With r2SCAN meta-GGA, we obtain for model 2 of an O vacancy with added 2 H near the a-SiO<sub>2</sub>/a-InGaZnO<sub>4</sub> interface (in the amorphous SiO<sub>2</sub>, 1.8 Å away from interface 2) (remark: one site in one model; shallow levels aren't counted; the passivant doesn't stay bonded at the defect; its depth differs with its charge) a stable charge with the Fermi level at the VBM of amorphous InGaZnO4 of 4 e and a stable charge with the Fermi level at the CBM of amorphous InGaZnO4 of 2 e.
Calculations on defect complex of an oxygen vacancy and an added sulfur atom near the a-Al<sub>2</sub>O<sub>3</sub>/a-InGaZnO<sub>4</sub> heterointerface (in the amorphous InGaZnO<sub>4</sub>, 0.2 Å away from interface 1) with r2SCAN meta-GGA (remark: one site in one model; shallow levels aren't counted; includes a wider rearrangement of the stack) yield a stable charge with the Fermi level at the VBM of amorphous InGaZnO4 of 4 e and a stable charge with the Fermi level at the CBM of amorphous InGaZnO4 of 0.00 e.